Computed values

Task: estimate the HSE06 on r2SCAN geometries result for an O atom (bonded to 3 Ga and 1 Zn; to 2 Ga and 1 Zn without the defect; 3.66 Å from the defect) at an O vacancy holding two H (charge +2; as one H on metal and a hydroxyl; the missing O was bonded to 2 Ga and 2 Zn; nearest metals Ga at 1.8 Å, Zn at 2.6 Å, Zn at 2.9 Å, Ga at 3.0 Å and Zn at 3.1 Å) in amorphous Ga-Zn oxide (Ga:Zn = 1:1) (remark: such values missed their lab check; a learned potential made the glass).
Answer: quadrupole coupling C_Q of ¹⁷O -4.35 MHz

Q: What does rev-vdW-DF2 give for CH2CNH adspecies on the Si termination of CoSi2(111)?
A: The zero-point energy change on adsorption is 0.1 eV, the net Bader charge on the adsorbate is -1.17 e, the work function change on adsorption (one adsorbate per 1.12 nm²) is -0.72 eV and the highest harmonic wavenumber of the adsorbate is 3337 cm-1.

Q: What does PBEsol (partly with r2SCAN force constants) + T-matrix and Boltzmann transport give for Zn_C in 4H-silicon carbide in P63mc (4H, hex. C site, net charge -1, 1 unpaired spin, 1E+20 defects/cc, excl. free-carrier scattering, orientation avg.) (remark: the same calculation in r2SCAN missed its lab check on dopants that give free carriers; the defect's scattering is probably a little low; leaves out scattering by the defect's spin or reorientation; rough, as its electronic state depends on the k-points; sensitive to a small gap between the defect's levels)?
A: The lattice thermal conductivity at 300 K (free paths limited by boundaries to 20 nm) is 20.7 W/(m K), the lattice thermal conductivity at 300 K (free paths limited by boundaries to 100 nm) is 37.2 W/(m K) and the lattice thermal conductivity at 300 K (free paths limited by boundaries to 1000 nm) is 54.6 W/(m K).

Task: estimate the r2SCAN on r2SCAN+rVV10 geometries result for an Al atom (bonded to 3 C, and to O of the surface) of intact adsorbed AlMe3 on hydroxyl-terminated MgO(111) with 13.1 bridging OH groups per square nanometer (areal coverage of 1.09 per square nanometer).
Answer: Bader charge of Al (ground state) 2.33 e, Bader charge of Al (with the core hole, counting its charge) 2.44 e and adsorbate's gain of Bader electrons with the core hole (which overstates the charge transfer) 0.16

Task: estimate the HSE06 ΔSCF on r2SCAN+rVV10 geometries result for a surface Si atom (bonded to Si and 2 Ge, and to O of the adsorbate; 0.1 Å below the adsorbate-free surface's top heavy atom) beside reacted hexafluoroacetylacetone (enol) (turned into C5H3F6O2 (with H from the slab, on Si)) on (2×1)-reconstructed Si0.5Ge0.5(100) with each dimer atom capped by a single H (areal coverage of 0.82 per square nanometer) (remark: its lab check passed, but had no case like this; one random arrangement of the alloy; other products may be lower).
Answer: core-level Si 2p3/2 binding energy (from the vacuum level of the adsorbate-free surface, calibrated to one measured line) 104.99 eV and core-level Si 2p3/2 binding-energy shift (relative to the substrate's own line) 0.99 eV

Task: estimate the scalar-relativistic ωB97M-V result for an isolated neutral Li–Mg atom pair (lowest potential curve found, separated-atom asymptote set to zero) (remark: not checked against measurements).
Answer: interaction energy (2 Å apart) 1.358 eV, interaction energy (2.2 Å apart) 0.678 eV, interaction energy (2.4 Å apart) 0.277 eV and interaction energy (2.6 Å apart) 0.057 eV

Q: What does RPBE//rev-vdW-DF2 give for *CH2 → *CH + *H on the Al/Sc-terminated Al3Sc(111) facet?
A: The activation barrier from the adsorbed reactant is 1.33 eV.

Q: What does LAK on r2SCAN geometries give for an In atom (neighbours O at 2.09, 2.11, 2.17, 2.19 and 2.24 Å; nearest metal Ga at 2.93 Å; 2.75 Å from the defect) at interstitial H (charge 0; as H on metal; nearest metals Zn at 1.7 Å, Ga at 2.4 Å, In at 2.7 Å, Zn at 2.8 Å and Ga at 2.9 Å) in glassy InGaZnO4 (remark: a learned potential made the glass; the structure isn't a minimum in HSE06; the isotropic part lacks core polarization; this form is never the stable one in HSE06)?
A: The isotropic ¹¹⁵In hyperfine coupling is -54.9 MHz, the principal ¹¹⁵In hyperfine value (smallest in size) is -53.0 MHz, the principal ¹¹⁵In hyperfine value (middle in size) is -54.0 MHz and the principal ¹¹⁵In hyperfine value (largest in size) is -57.7 MHz.

Q: What does r2SCAN+rVV10 give for an unsupported (110) nanosheet comprising 8 cationic layers of orthorhombic Pca21-ZrO2 (polar axis ∥ c, double-sided HF adsorption at 3 per 37 Å² per face) (remark: not checked against measurements)?
A: The mean bond length of OH bound to 3 cations (at the surface) is 2.29 Å, the mean Bader charge of OH bound to 3 cations (at the surface) is -0.68 e, the mean bond length of H2O bound to 1 cation (at the surface) is 2.25 Å and the mean Bader charge of H2O bound to 1 cation (at the surface) is 0.05 e.

Task: estimate the ωB97M-V//ωB97X-D3(BJ) result for the gas-phase dissociative ionization e⁻ + Rh(acac) → Rh + acac⁺ (rearranged) + 2 e⁻ (acac: acetylacetonato) (remark: not checked against measurements; a ground state's spin is unsure; spin-contaminated; an atom's spin-orbit lowering may be too small).
Answer: thermochemical threshold energy at 0 K 11.74 eV

Q: What does optB86b-vdW give for a bilayer of α-In2Se3 (fourfold side down) on α-In2Se3 (fourfold side up) sliding from AcBbA BcCaB to AcBbA CaAbC stacking (under a vertical pressure of 1 GPa, sites lettered from the bottom, anions in capitals) (remark: not checked against measurements; a layer's own planes slip at some shifts, so it may keep its form only by symmetry)?
A: The lattice constant (fixed at the lone layer's) is 4.047 Å, the change in the electrostatic potential step (vacuum above minus below) is 28.8 mV and the switchable 2D polarization (half the magnitude of the change in the vertical dipole per area) is 0.127 pC/m.

Q: What does PBE0-D3(BJ)/SMD//B3LYP-D4 give for the wet-etch step in which aqueous HF2⁻ breaks the Si-O bond of the SiO2 cluster model Si(OSiH3)2(OCH3)-OSiH3 (3 additional explicit H₂O, etchant at 1 mol L⁻¹, associative reaction path) (remark: this method missed its lab check; the change with temperature is unreliable)?
A: The log10 of the Eyring rate per bond in s⁻¹ (80 °C, 1 mol/L of etchant) is 0.9.

Q: What does r2SCAN+rVV10 with PBEsol's Born charges and ε∞ give for perovskite GdScO3 (stress-free, space group Pnma, pseudocubic axes a ≤ b ≤ c, single domain at 0 K and fixed strain)?
A: The static permittivity along a is 27.0, the static permittivity along b is 23.2 and the static permittivity along c is 23.2.

Task: estimate the ωB97M-V//ωB97X-D3(BJ) result for dissociative electron capture by gaseous GeCl2Br to give GeClBr + Cl⁻ (remark: not checked against measurements).
Answer: thermochemical threshold energy at 0 K -1.64 eV

Q: What does HSE06 on r2SCAN+rVV10 geometries give for the 180° domain wall parallel to (21-30) in BeO (wurtzite, P6_3mc) (array of kinks spaced 2.5 cells apart on an IDB*, wall moves as the kinks move, +2% equibiaxial strain in the (0001) plane) (remark: not checked against measurements)?
A: The wall energy is 212.9 mJ/m² and the barrier for the whole wall to move one step is 175.9 mJ/m².

Task: estimate the PBEsol ΔSCF on HSE06 geometries result for a Si atom (bonded to 1 P at 2.29 Å and 3 Si at 2.34 to 2.40 Å; bonded to the added P; 1.8 Å into the Si from the interface) at a Si dangling bond (backed by three Si) with P in place of the Si (charge 0; 0.5 Å into the Si from the interface) in a stack of HfO2/Si(001) (remark: atoms' shifts narrowly missed their lab check; one small model of the interface; the frozen core made Si's shifts 12% too large in test molecules).
Answer: core-level Si 2p binding-energy shift (relative to the same atom without the defect) 0.35 eV, initial-state part of the Si 2p shift (relative to the same atom without the defect) 0.38 eV and final-state (screening) part of the Si 2p shift (relative to the same atom without the defect) -0.03 eV

Task: estimate the r2SCAN+rVV10 result for HfCl4 adsorbed on a full inhibitor layer of trimethoxy(propyl)silane (bound by Si(nPr)(OMe)3 → SiC6H15O3* + ½ H2; 1.8 per nm²) on bare Pt(111) (1.67 nm² cell) (remark: not checked against measurements).
Answer: molecular adsorption energy (negative if bound) -1.38 eV

Task: estimate the r2SCAN+rVV10//rev-vdW-DF2 result for the surface reaction RuF5(ads) + BH2(ads) → RuF4(ads) + BH2F(ads) on Ru(0001) (remark: this method puts whole depositions too far uphill; a bond is so stretched that an adsorbate may be little more than its pieces).
Answer: reaction energy (each species adsorbed separately) -1.27 eV

Q: What does r2SCAN + T-matrix and Boltzmann transport give for Sb_Ge in argutite (germanium oxide) (q = +1, defect density 1×10²⁰ cm⁻³, without phonon-carrier scattering, orientational average) (remark: this method missed its lab check on dopants that give free carriers)?
A: The lattice thermal conductivity at 300 K (with only the defect's mass change) is 48.8 W/(m K).

Q: What does TASK on r2SCAN geometries give for the I2-type BSF on (0001) in indium(III) nitride (InN) in P63mc (biaxially compressed by 2% in the plane, recurring with a period of 52 Å) (remark: not checked against measurements)?
A: The calculated band gap narrowing is 0.056 eV, the valence band edge relative to the perfect crystal's is 0.030 eV and the conduction band edge relative to the perfect crystal's is -0.026 eV.

Task: estimate the PBEsol ΔSCF on r2SCAN+rVV10 geometries result for a surface Ru atom (bonded to 2 H, 6 Al and 4 Ru; 0.1 Å above the adsorbate-free surface's top heavy atom; one of 3 alike) beside reacted trisilylamine (split into H4NSi3 (on Al and Ru) and 5 × H (on Ru)) on pristine RuAl(110) (areal coverage of 1.00 per square nanometer) (remark: its lab check passed, but had no case like this; its calibration, in a metal, may not carry over; other products may be lower).
Answer: core-level Ru 3d5/2 binding energy (from the Fermi level, calibrated to one measured line) 278.72 eV

Task: estimate the LAK on r2SCAN geometries result for an In atom (bonded to 6 O at 2.17 to 2.34 Å) in amorphous In-Ga-O with In:Ga = 3:1 (undefected host, quenched structure no. 2) (remark: such values missed their lab check, which had only other elements; a learned potential made the glass).
Answer: quadrupole coupling C_Q of ¹¹⁵In -64 MHz

Task: estimate the r2SCAN+rVV10 result for polar orthorhombic (Pca21) HfO2 with Y on 3.12% of the cation sites and Nb on 3.12% of the cation sites (cell and ions relaxed to zero stress, single Hf30YNbO64 SQS cell).
Answer: volume per cation site 33.22 Å³ and mean polar displacement of the anions from their fluorite sites 0.286 Å

Q: What does ωB97M-V/SMD//B3LYP-D4 give for the second intermediate in the aqueous cleavage of the Si-O bond of Si(OH)F2-OH by acid hydrolysis with H3O⁺ (3 further explicit waters, etchant at 1 mol/L, associative path; at this point: adduct)?
A: The Si-O Wiberg bond order (bond to the leaving group) is 0.60, the intrinsic atomic orbital charge on the central Si is 2.02 e and the intrinsic atomic orbital charge on the leaving O is -0.75 e.